According to ωB97M-V/SMD//B3LYP-D4 with no outer waters, the [La(C5H7O2)(H2O)7]²⁺ complex in water (tricapped trigonal prismatic, singlet, ligand bound by 2 carbonyl O; ligand, in any protonation state: acetylacetonate) has a lowest Wiberg bond order from La to the ligand's carbonyl O of 0.33, a highest Wiberg bond order from La to the ligand's carbonyl O of 0.36, a lowest Wiberg bond order from La to water of 0.22 and a highest Wiberg bond order from La to water of 0.24.